Computed values

r²SCAN gives AlHfVO6 in Cm a theoretical Eg (direct) of 2.22 eV.
r²SCAN gives rhombohedral AsPSr₃ in No. 161 a bulk modulus B of 35 GPa.
r²SCAN predicts that orthorhombic CuS₄ScTc in No. 44 has a mass density of 4.29 g cm⁻³, an energy relative to competing phases of 71 meV/atom and an E_coh per atom of 4.81 eV atom⁻¹.
r²SCAN gives hexagonal CsF₁₃Zr₃ in No. 186 a magnetic moment of 0.00 μB/atom.